Nb4W2Mo3 in P-3m1 / r2SCAN meta-GGA (remark: metallic, and in good metals electrons carry most of the heat) / electron thermal conductivity ke at 300 K (WF law): 140 W m-1 K-1 / B/G ratio: 2.56 / longitudinal acoustic velocity: 5.63 km/s / vt: 2.85 km/s / mean sound velocity vm: 3.20 km/s / Debye temperature: 373 K / minimum lattice thermal conductivity κ_min: 0.97 W m-1 K-1
MnPt6Au in P4/mmm / r2SCAN meta-GGA / maximum sphere-projected spin moment: 4.05 Bohr magnetons